With r2SCAN+rVV10, we obtain for the reaction Hf(OtBu)4 → C16H35HfO4* + H* (by C-H scission; Hf(OtBu)4 = tetrakis(tert-butoxo)hafnium) at a full inhibitor layer of butanal (bound by butanal → C4H7O* + ½ H2; 4.0 per nm²), less one molecule per cell, on W(110) (clean surface) (1.48 nm² supercell) a net Bader charge of the reacting W atom at the TS of 0.30 e, a net Bader charge of the reacting C atom at the TS of -0.25 e and a net Bader charge of the reacting H atom at the TS of -0.19 e.